First-principles data

At the r²SCAN+U level, YMoO3 (Pnma) shows a bulk modulus of 186 GPa.